DFT results

| formula | case | functional | remark | result |
|---|---|---|---|---|
| α-cristobalite SiO2(101) with 4.9 single silanols per nm² | etch step (*CH2)SiF(CH3)2 + HF(g) → *CH3 + SiF2(CH3)2(g) (HF breaking the last Si-C back bond), 1.63 nm² cell | r2SCAN+rVV10 | - | slab HOMO energy vs. vacuum after reaction, with any gas-phase product removed -7.98 eV; lowest unoccupied energy level of the slab relative to vacuum after the reaction step and removal of any gaseous product -1.35 eV; outward surface dipole change per cell from before to after the step, with any gas-phase product removed -0.19 e Å |
| NH2/NH-terminated β-Si3N4(0001) (6.0 and 6.0 nm⁻², respectively) | reaction NH2* + H2O2 → OOH* + NH3 (surface group's replacement), cell area 1.50 nm² | r2SCAN+rVV10 | - | highest occupied level of the slab relative to the vacuum level before the reaction -4.24 eV; vacuum-aligned lowest empty level of the slab before the surface reaction -0.54 eV; slab HOMO energy vs. vacuum after reaction (any gas-phase product removed) -4.27 eV; energy of the slab's lowest unoccupied state relative to the vacuum level after reaction and removal of any gas-phase product -0.95 eV |
| Si0.5Ge0.5(100) p(2×2), clean, with buckled (asymmetric) dimers | etch step (*Ge)2(*SiCl)GeCl → the surface without it + GeCl2(g) (GeCl2 leaving, with its neighbour's Cl; once the site has reacted with 1 Cl2), cell area 1.22 nm² | r2SCAN+rVV10 | its k-points omit Γ, so the gap may be too wide; one random arrangement of the alloy | highest occupied level of the slab relative to the vacuum level before reaction -5.67 eV; LUMO level of the slab before the etch step (E_vac = 0) -5.00 eV |
| Si(110), with one H on each top Si atom | etch step (*Si)(*SiH)2SiBr + H2O(g) → (*Si)(*SiH)SiBr(OH) + *SiH2 (H2O breaking the Si-Si chain bond), 1.25 nm² cell | r2SCAN+rVV10 | its k-points omit Γ, so the gap may be too wide | highest occupied level of the slab relative to the vacuum level before reaction -5.47 eV; LUMO level of the slab before the etch step (E_vac = 0) -3.39 eV |
| Ge(100)-(2×1), with one H on each dimer atom | etch step (*Ge)2(*GeH)Ge• + COF2(g) → (*Ge)2(*GeH)GeF + COF(g) (the dangling bond taking F from COF2), 1.28 nm² cell | r2SCAN+rVV10 | its k-points omit Γ, so the gap may be too wide | highest occupied level of the slab relative to the vacuum level before reaction -4.94 eV; LUMO level of the slab before the etch step (E_vac = 0) -4.20 eV; slab HOMO energy vs. vacuum after reaction, with any gas-phase product removed -5.22 eV |
| hydroxylated α-Al2O3 (0001) with a bridging OH density of 15.3 nm⁻² | reaction O-H* + O-B(OH)2* → (O)2B(OH)* + H2O (condensation; following O-H* + BCl3 → O-BCl2* + HCl and then O-BCl2* + H2O → O-BCl(OH)* + HCl and then O-BCl(OH)* + H2O → O-B(OH)2* + HCl; the grafted B is bonded to one O of the surface), cell area 1.37 nm² | r2SCAN+rVV10 | - | slab HOMO energy vs. vacuum after reaction (any gas-phase product removed) -6.01 eV; energy of the slab's lowest unoccupied state relative to the vacuum level after reaction and removal of any gas-phase product -0.76 eV; Δμz per cell (z outward, surface after the step minus surface before, any gaseous product removed) -0.17 e Å |